First-principles data

## Y2NS in P63/mmc
r2SCAN meta-GGA results
density of states at the Fermi level: 0.37 per eV per atom

## laitakarite (Bi4Se3) in R-3m
r2SCAN+rVV10 results
density of states at the Fermi level: 0.045 per eV per atom

## TaVB in Pnma
r2SCAN meta-GGA results
density of states at the Fermi level: 0.54 per eV per atom

## Sc3CoRh2 in P4/mmm, #123
r2SCAN meta-GGA results
density of states at the Fermi level: 0.31 per eV per atom